Simulation summary

## TiPdAgIn (F-43m)
PET-MAD-S 1.6 (machine-learned potential) results
lowest zone-centre optic mode frequency (negative when imaginary): 127.9 cm⁻¹

## wurtzite MnO, magnetic ordering: ferromagnetic
DFT (PBE) results
magnetic moment per atom: 2.50 μB per atom

## CaY₂CrO₆ (R-3)
MACE-MPA-0 (machine-learned potential) results
stiffness matrix element C44: 18.07 GPa
νH: 0.346
longitudinal sound velocity vl (polycrystalline): 5.786 km/s
polycrystalline shear wave velocity: 2.805 km/s
Debye temperature (elastic): 398.6 K

## KMgScN₂ (P-4m2)
AM05 results
formation energy from the elements: -0.96 eV/atom

## CoAl2 (P-3m1), at 2 GPa
DFT (LDA) results
magnetic moment per atom: 0.06 μB per atom

## Ti₃CN₂ (P-3m1), +0.8% (0001) biaxial strain
DFT (PBE) results
εzz (z normal to the (0001) plane): -0.469 %

## Cd₅ZnTe₆ (P3m1), +0.75% (11-20) biaxial strain
DFT (LDA) results
electron effective mass m*: 0.06 mₑ

## Sc₂InN₃ (P-3m1)
SevenNet-0 (machine-learned potential) results
remark: without LO-TO splitting
top zone-centre optical mode: 569 cm⁻¹